Computed values

| Formula | Space group | System | Theory | Ratio of the best axis's peak power factor with electrons at 600 K by AMSET to the worst axis's at that doping | Peak figure of merit with electrons at 600 K for an assumed lattice | Electrons' deformation potential [eV] | Electronic permittivity, as AMSET was given it |
|---|---|---|---|---|---|---|---|
| RhLaSe$_{3}$ | #62 | temperature: 600, carriers: electrons, doping: 19 | r²SCAN | 2.9 | 1.01 | 1.0 | 16.7 |
| CuBiTe$_{2}$ | #62 | temperature: 600, carriers: electrons, doping: 19 | r²SCAN | 7.8 | 0.78 | 1.5 | 19.5 |
| SrLa2Se4 | I-42d | temperature: 600, carriers: electrons, doping: 19 | r²SCAN | 1.4 | 0.31 | 1.8 | 7.4 |
| ZrCu$_{2}$Se$_{3}$ | #12 | temperature: 600, carriers: electrons, doping: 19 | r²SCAN | 22.7 | 0.56 | 1.4 | 10.8 |